DFT results

InAgRb$_{2}$Br$_{3}$Cl$_{3}$ (space group No. 42) was studied in GGA-PBEsol (remark: doubtful: the cell and its end members may not have kept one structure), where its mixing enthalpy with respect to Fm$\bar{3}$m Rb$_{2}$AgInBr$_{6}$ and Fm$\bar{3}$m Rb$_{2}$AgInCl$_{6}$ equals 4.155 meV per atom.